Q: What does DFT-LDA give for WN2 [Fd-3m] (remark: without LO-TO splitting)?
A: The highest phonon wavenumber at q = 0 (without LO–TO splitting) is 1245 cm⁻¹.

Task: estimate the SevenNet-0 (machine-learned potential) result for K2PdO2 [Cmc21] (remark: without LO-TO splitting).
Answer: highest phonon wavenumber at q = 0 (without LO–TO splitting) 447 cm⁻¹

Q: What does r2SCAN meta-GGA give for R-Nb2O5 ([010] axis strained uniaxially by -2%) (remark: without LO-TO splitting)?
A: The highest phonon wavenumber at q = 0 (without LO–TO splitting) is 832 cm⁻¹.
As measured, unstrained Nb2O5 (N, C2/m) has a highest zone-centre phonon of 995 cm⁻¹ (298 K).

Task: estimate the r2SCAN meta-GGA result for NbGaO4 [I-4, #82] ([110] axis strained uniaxially by +1%) (remark: without LO-TO splitting).
Answer: highest phonon wavenumber at q = 0 (without LO–TO splitting) 1029 cm⁻¹

Q: What does DFT (PBEsol) give for TaNa2RbSe4 [I-42m, #121] (at 8 GPa) (remark: without LO-TO splitting)?
A: The highest phonon wavenumber at q = 0 (without LO–TO splitting) is 294 cm⁻¹.

Task: estimate the PET-OMat-S (machine-learned potential) result for Rb2AgBi [Cmcm] (remark: without LO-TO splitting).
Answer: highest phonon wavenumber at q = 0 (without LO–TO splitting) 153 cm⁻¹

Task: estimate the r2SCAN meta-GGA result for PdHf2 [I4/mmm, #139] (remark: without LO-TO splitting).
Answer: highest phonon wavenumber at q = 0 (without LO–TO splitting) 174 cm⁻¹

Task: estimate the PET-OMAD-S (machine-learned potential) result for Sc2In3AlN6 [Cmmm] (remark: without LO-TO splitting).
Answer: highest phonon wavenumber at q = 0 (without LO–TO splitting) 585 cm⁻¹

Q: What does r2SCAN meta-GGA give for RhTa5 [P4/mmm, #123] (+1% biaxial strain parallel to (001)) (remark: without LO-TO splitting)?
A: The highest phonon wavenumber at q = 0 (without LO–TO splitting) is 187 cm⁻¹.

Task: estimate the r2SCAN meta-GGA result for NiCrP [P-62m, #189] (remark: without LO-TO splitting).
Answer: highest phonon wavenumber at q = 0 (without LO–TO splitting) 380 cm⁻¹

Q: What does MACE-MPA-0 (machine-learned potential) give for GaAgPtPd [I4/mmm, #139] (+2% biaxial strain parallel to (001)) (remark: without LO-TO splitting)?
A: The highest phonon wavenumber at q = 0 (without LO–TO splitting) is 186 cm⁻¹.

Q: What does HSE06 hybrid DFT give for D03 Fe3Si (remark: doubtful; without LO-TO splitting)?
A: The highest phonon wavenumber at q = 0 (without LO–TO splitting) is 343 cm⁻¹.

Q: What does HSE06 hybrid DFT give for AuSnSb [P213] (remark: without LO-TO splitting)?
A: The highest phonon wavenumber at q = 0 (without LO–TO splitting) is 163 cm⁻¹.

Task: estimate the PET-OMAD-S (machine-learned potential) result for NbTa2Ge2 [P4/mbm, #127] (remark: without LO-TO splitting).
Answer: highest phonon wavenumber at q = 0 (without LO–TO splitting) 287 cm⁻¹

Q: What does DFT (PBEsol) give for TiZr2NbN4 [Pmm2, #25] (remark: without LO-TO splitting)?
A: The highest phonon wavenumber at q = 0 (without LO–TO splitting) is 587 cm⁻¹.

Q: What does MACE-MPA-0 (machine-learned potential) give for GaAlCaSe4 [Ama2, #40] (remark: without LO-TO splitting)?
A: The highest phonon wavenumber at q = 0 (without LO–TO splitting) is 363 cm⁻¹.